Simulation summary

Task: estimate the DFT-PBEsol result for Hf$_{4}$GaC$_{2}$ in No. 63.
Answer: resistivity at 300 K 31.7 μΩ cm

Q: What does a thermal average over PBEsol's bands (fitted to HSE06's) give for BaHfN2 in P4/nmm?
A: The electrons' conductivity mass on HSE06's bands is 0.302 mₑ.

Q: What does r2SCAN+rVV10 give for SrPdTeO$_{6}$ in No. 149?
A: The formation energy is -1.59 eV/atom.

Q: What does Boltzmann equation in r2SCAN give for olivine-type Ca$_{2}$SiSe$_{4}$?
A: The share of the lattice thermal conductivity that is tunnelling between modes at 300 K by the Boltzmann equation in r2SCAN is 8.33 %, the ratio of the best direction's lattice thermal conductivity to the worst's at 300 K by the Boltzmann equation in r2SCAN is 1.88, the lattice thermal conductivity in r2SCAN at 300 K in the worst direction is 1.65 W/(m K), the mean width of the phonons, as a share of their frequency, at 300 K by the Boltzmann equation in r2SCAN is 1.70 % and the mean lattice thermal conductivity at 300 K by the Boltzmann equation in r2SCAN is 2.35 W/(m K).